Simulation summary

DFT-r2SCAN gives BaCuCm₂O₅ (P4/mbm) a total magnetic moment of 0.00 μB per formula unit.
DFT-r2SCAN gives KCmS₄ (P4/nbm) a total magnetic moment of 0.00 μB per formula unit.
r2SCAN+U predicts that SrFeCmO₄ (I4mm) has a total magnetic moment of 0.00 μB per formula unit.
r2SCAN+U predicts that BaMn2CmO6 (P4/mmm) has a total magnetic moment of 0.00 μB per formula unit and a spin polarization at the Fermi level of 100 %.
DFT-r2SCAN gives LaCmO2Cl2 (P4mm) a total magnetic moment of 0.00 μB per formula unit.
DFT-r2SCAN predicts that Ce₄CmO₁₀ (I4/mmm) has a total magnetic moment of 0.00 μB per formula unit.
r2SCAN+rVV10 predicts that Cm₂GeBr₂ (P-3m1) has a total magnetic moment of 0.00 μB per formula unit.
r2SCAN+U predicts that EuMnFeCmO₆ (F-43m) has a total magnetic moment of 8 μB per formula unit, a volume magnetization μ0M of 0.83 T and a spin polarization at the Fermi level of -84 %.
DFT-r2SCAN predicts that Cm₂Cl₅ (C2/c) has a total magnetic moment of 13 μB per formula unit and a volume magnetization μ0M of 0.86 T.
r2SCAN+U gives MnCmTeO₆ (C2/c) a total magnetic moment of 0.00 μB per formula unit.
r2SCAN+rVV10 predicts that CmHBr₂ (P6₃/mmc) has a total magnetic moment of 0.00 μB per formula unit.
DFT-r2SCAN predicts that LaAl2CmO6 (Imm2) has a total magnetic moment of 7 μB per formula unit and a volume magnetization μ0M of 0.76 T.
DFT-r2SCAN predicts that NaCmSiO₄ (Pnma) has a total magnetic moment of 0.00 μB per formula unit.
DFT-r2SCAN gives CsCm2Ti2NbO10 (Cm) a total magnetic moment of 0.00 μB per formula unit.
DFT-r2SCAN predicts that AmCm(PO₄)₂ (I-4m2) has a total magnetic moment of 1 μB per formula unit and a volume magnetization μ0M of 0.075 T.
r2SCAN+U predicts that Sr₄CmTi₅O₁₅ (C2/m) has a total magnetic moment of 6.07 μB per formula unit, a volume magnetization μ0M of 0.24 T and a spin polarization at the Fermi level of -62 %.
DFT-r2SCAN predicts that Eu2CmTaO6 (P21/c) has a total magnetic moment of 7 μB per formula unit and a volume magnetization μ0M of 0.57 T.
r2SCAN+rVV10 predicts that BaAuCmSe3 (Cmcm) has a total magnetic moment of 0.00 μB per formula unit.
DFT-r2SCAN predicts that NaCm₂F₈ (C2/m) has a total magnetic moment of 13 μB per formula unit, a volume magnetization μ0M of 1.00 T and a spin polarization at the Fermi level of 100 %.
DFT-r2SCAN gives BiCm3O7 (Cmcm) a total magnetic moment of 0.00 μB per formula unit.
DFT-r2SCAN gives CmTeF (P4/nmm) a total magnetic moment of 0.00 μB per formula unit.
r2SCAN+rVV10 gives KCmSiS₄ (P2₁) a total magnetic moment of 0.00 μB per formula unit.
r2SCAN+rVV10 gives SrCmI₄ (C2/c) a total magnetic moment of 0.00 μB per formula unit.
r2SCAN+U predicts that Ba₂Cu₃CmO₆ (P4/mmm) has a total magnetic moment of 0.00 μB per formula unit.
DFT-r2SCAN gives NaCm(CO₃)₂ (Pmc2₁) a total magnetic moment of 0.00 μB per formula unit.
r2SCAN+rVV10 gives BaCmCl₅ (C2/c) a total magnetic moment of 7 μB per formula unit and a volume magnetization μ0M of 0.45 T.
r2SCAN+rVV10 predicts that Fr₂NaCmBr₆ (Fm-3m) has a total magnetic moment of 7 μB per formula unit and a volume magnetization μ0M of 0.22 T.
DFT-r2SCAN predicts that Ra₂CmSbO₆ (Fm-3m) has a total magnetic moment of 0.00 μB per formula unit.
r2SCAN+rVV10 gives KCmNb₆Cl₁₈ (R3) a total magnetic moment of 7 μB per formula unit and a volume magnetization μ0M of 0.13 T.
DFT-r2SCAN gives LaCuCmO4 (I4mm) a total magnetic moment of 0.00 μB per formula unit.
r2SCAN+U predicts that Ba2CmWO6 (C2/m) has a total magnetic moment of 0.00 μB per formula unit.
DFT-r2SCAN predicts that Ba₂Cu₂CmNbO₈ (P4/mmm) has a total magnetic moment of 0.00 μB per formula unit.